amorphous In-Ga mixed oxide with a molar In-to-Ga ratio of 2:1, O atom (neighbours Ga at 1.86 Å (which has 3 O), In at 2.06 Å (5 O), In at 2.11 Å (5 O); 2.39 Å from the defect) at an O vacancy (charge 0; the missing O was bonded to 2 In and 1 Ga; nearest metals Ga at 1.6 Å, In at 1.9 Å, In at 2.6 Å, Ga at 3.1 Å and In at 3.6 Å) by HSE06 ΔSCF on r2SCAN geometries (remark: not checked against measurements; a learned potential made the glass) → O 1s XPS binding energy shift vs. the mean over O atoms in the defect-free film -0.26 eV
HfO2 on Al2O3 (both amorphous), O atom (bonded to 3 Al at 1.73 to 1.94 Å; 3.7 Å from the defect's centre; 3.7 Å into the amorphous Al2O3 from the interface) at interstitial H (charge -1; 4.7 Å into the amorphous Al2O3 from the interface) in a stack by r2SCAN ΔSCF on HSE06 geometries (remark: atoms' shifts narrowly missed their lab check; one small model of the interface; not converged with the cell's size) → O 1s CLS vs. mean BE inside defect-free a-Al2O3 -0.33 eV
amorphous oxide with a metal composition of In:Ga:Zn = 1:1:4, O atom (neighbours Ga at 1.81 Å (which has 4 O), Zn at 1.86 Å (4 O), Zn at 1.93 Å (4 O)), no defects, quench #6 by r2SCAN ΔSCF (remark: not checked against measurements; a learned potential made the glass) → O 1s XPS binding energy shift vs. the mean over O atoms in the defect-free film 0.13 eV
Al2O3 on InGa3Zn2O8 (both amorphous), O atom (bonded to 1 H at 1.00 Å, 1 Ga at 1.84 Å and 1 Zn at 2.02 Å; bonded to the added H; 0.7 Å into the amorphous InGa3Zn2O8 from the interface) at N on O's site with added H (charge +4; spin moment 2 μB; 0.4 Å into the amorphous InGa3Zn2O8 from the interface) in a stack by PBEsol ΔSCF on HSE06 geometries (remark: atoms' shifts narrowly missed their lab check; one small model of the interface; the mean of any spin-split line; includes a wider rearrangement of the stack; an unsure alignment) → O 1s CLS vs. mean BE inside defect-free a-InGa3Zn2O8 1.61 eV
amorphous In-Zn mixed oxide with a molar In-to-Zn ratio of 1:1, O atom (neighbours Zn at 1.92 Å (which has 4 O), Zn at 2.07 Å (4 O), In at 2.11 Å (5 O), In at 2.43 Å (5 O); 2.37 Å from the defect) at interstitial H (charge -1; as H on metal; nearest metals In at 1.8 Å, In at 1.9 Å, Zn at 2.9 Å, Zn at 3.0 Å and Zn at 3.2 Å) by HSE06 ΔSCF on r2SCAN geometries (remark: not checked against measurements; a learned potential made the glass; usually not the lowest form at this charge; without the cell's charged background, about 0.2 eV higher per unit of positive charge) → O 1s XPS binding energy shift vs. the mean over O atoms in the defect-free film -0.07 eV
α-cristobalite SiO2(101) with 4.9 single silanols per nm², O atom (in C4H11HfO3; bonded to C and Hf; one of 2 alike) of the adsorbed product of the step O-Hf(OEt)3* + H2O → O-Hf(OH)(OEt)2* + EtOH (earlier: Hf(OEt)4 monomer binds at O-H and loses OEt as EtOH), coverage 0.61 per nm² by r2SCAN ΔSCF on r2SCAN+rVV10 geometries (remark: not checked against measurements; the product may have lower forms) → core-level O 1s binding-energy shift (relative to O bonded to C and Hf in gaseous Hf(OEt)4, a mean over 4 such atoms) 0.39 eV, initial-state part of the O 1s shift (relative to O bonded to C and Hf in gaseous Hf(OEt)4, a mean over 4 such atoms) 0.93 eV, final-state (screening) part of the O 1s shift (relative to O bonded to C and Hf in gaseous Hf(OEt)4, a mean over 4 such atoms) -0.54 eV
hydroxylated m-HfO2(-111) termination (per nm²: 2.3 terminal OH, 2.3 μ-OH, 2.3 H2O), O atom (bonded to H and C, and to Hf of the surface; donating an H bond to O) of intact adsorbed iPrOH, adsorption density 0.76 nm⁻² by r2SCAN ΔSCF on r2SCAN+rVV10 geometries (remark: not checked against measurements) → O 1s core-level shift (CLS) vs. O bonded to H and C in gas-phase iPrOH -0.47 eV, initial-state part of the O 1s shift (relative to O bonded to H and C in gaseous iPrOH) 1.43 eV, final-state (screening) part of the O 1s shift (relative to O bonded to H and C in gaseous iPrOH) -1.90 eV
amorphous ZrO2 on amorphous Al2O3, O atom (bonded to 2 Al at 1.74 Å and 1 Zr at 2.50 Å; 1.7 Å from the defect's centre; 1.8 Å into the amorphous Al2O3 from the interface) at an O vacancy (charge +2; 3.0 Å into the amorphous Al2O3 from the interface) in a stack by HSE06 ΔSCF (remark: atoms' shifts narrowly missed their lab check; one small model of the interface; includes a wider rearrangement of the stack; includes this model's interface dipole) → O 1s CLS vs. mean BE inside defect-free a-ZrO2 0.88 eV
hydroxylated (010) surface of β-Ga2O3 with OH densities of 5.8 nm⁻² (terminal) and 5.8 nm⁻² (bridging), O atom (in C2F3O2; bonded to C, and to Ga of the surface; one of 2 alike) of the adsorbed product of the step OH* + CF3COOH → O2CCF3* + H2O, adsorption density 0.73 nm⁻² by PBEsol ΔSCF on r2SCAN+rVV10 geometries (remark: not checked against measurements; the product may have lower forms) → O 1s core-level shift (CLS) from the line of O bound to C in gas-phase CF3COOH -2.01 eV
TiN(111)/Hf0.5Zr0.5O2 (orthorhombic)/TiN(111) + 5.6 O/nm², O atom (bonded to 2 Hf at 2.05 to 2.30 Å and 2 Zr at 2.10 to 2.46 Å; 2.5 Å from the defect's centre; 4.1 Å into the orthorhombic Hf0.5Zr0.5O2 from the electrode's outer plane that the polarization points away from) at an O vacancy (4.0 Å into the orthorhombic Hf0.5Zr0.5O2 from the electrode's outer plane that the polarization points away from) in a stack by r2SCAN ΔSCF (remark: atoms' shifts narrowly missed their lab check; one small model of the interface; the oxide has a head-to-head domain wall; the shift's zero is unsure by a few tenths of an eV) → ΔE_B(O 1s) relative to the mean defect-free o-Hf0.5Zr0.5O2 line at 3–5.5 Å from the metal -0.35 eV
HfO2 on SiO2 (both amorphous), O atom (bonded to 1 Si at 1.61 Å and 1 Hf at 1.99 Å with an angle of 133°; 3.3 Å from the defect's centre; 0.7 Å into the amorphous SiO2 from the interface) at interstitial H (charge -1; 2.3 Å into the amorphous SiO2 from the interface) in a stack by HSE06 ΔSCF (remark: atoms' shifts narrowly missed their lab check; one small model of the interface) → ΔE_B(O 1s) relative to the same atom in the defect-free system -0.50 eV
amorphous HfO2 film on a monolayer of WS2, O atom (bonded to 3 Hf at 2.04 to 2.23 Å; 4.4 Å from the defect's centre; 6.6 Å into the amorphous HfO2 from the interface) at an O vacancy (charge +2; 5.2 Å into the amorphous HfO2 from the interface) in a stack by PBEsol ΔSCF on HSE06+D3(BJ) geometries (remark: atoms' shifts narrowly missed their lab check; one small model of the interface; includes a wider rearrangement of the stack) → ΔE_B(O 1s) relative to the same atom in the defect-free system 0.75 eV, O 1s core-level shift in the initial-state approximation, with respect to the same atom in the absence of the defect 0.74 eV, final-state term of ΔE_B(O 1s) relative to the same atom in the defect-free model 0.01 eV
hydroxylated hexagonal La2O3(0001), with 10.0 OH per nm², surface O atom (bonded to 2 La, and to Al of the adsorbate; 0.1 Å below the adsorbate-free surface's top heavy atom; one of 2 alike) beside the adsorbed product of the step O-H* + O-AlMeCl* → (O)2AlCl* + CH4 (earlier: AlMe2Cl monomer binds at O-H and loses Me as CH4), coverage 0.83 per nm² by r2SCAN ΔSCF on r2SCAN+rVV10 geometries (remark: its lab check passed, but had no case like this; one of several forms of this termination; the surface is metastable, as it has a lower form; the substrate's O line converged slowly; the product may have lower forms; a little less sure, as it converged slowly) → O 1s core-level shift with respect to the substrate line 0.42 eV, final-state (screening) contribution to the O 1s binding energy shift from the substrate line 0.65 eV
Si2N2O on (001) silicon, O atom (bonded to 2 Si at 1.59 to 1.60 Å with an angle of 120°; 3.8 Å from the defect's centre; 4.0 Å into the amorphous Si2N2O from the interface) at an N vacancy (charge +1; 0.7 Å into the amorphous Si2N2O from the interface) in a stack by HSE06 ΔSCF (remark: atoms' shifts narrowly missed their lab check; one small model of the interface; atoms move off their sites) → ΔE_B(O 1s) relative to the same atom in the defect-free system 0.42 eV
bixbyite In2O3 (Ia-3), Mg on In's site next to Mg on In's site, charge 0, on the In site with 6 O at 2.13 to 2.23 Å, atom: O with 1 O at 1.52 Å, 1 Mg at 2.06 Å and 2 In at 2.38 to 2.39 Å, 2.1 Å from the defect by PBEsol ΔSCF on r2SCAN geometries (remark: such values missed their lab check; less sure, as charge may have moved towards the hole) → O 1s core-level shift (CLS) referenced to the ideal bulk crystal 1.92 eV
monoclinic zirconium oxide, pair made of an Al substitutional on Zr and a C substitutional on O, charge +3, on the O site with 3 Zr at 2.05 to 2.16 Å, atom: O with 1 C at 1.27 Å and 2 Zr at 2.18 to 2.37 Å, 1.3 Å from the defect by r2SCAN ΔSCF (remark: such values missed their lab check) → O 1s binding energy shift with respect to the corresponding site in the pristine bulk 3.39 eV, O 1s BE shift referenced to the mean over O sites in the pristine host 3.16 eV, initial-state contribution to the O 1s core-level shift relative to the same site in the perfect crystal 2.73 eV, screening contribution to the O 1s binding-energy shift with respect to the corresponding site in the pristine crystal 0.66 eV